crystal, system, theory, "nearest-neighbour distance dNN of Rh (neighbour: O), charge -3 [Å]", displacement of Rh from the lattice site in charge state -3 [Å]
alpha-quartz germanium dioxide, Rh_{Ge}, DD-RSH-CAM, 1.94, 0.63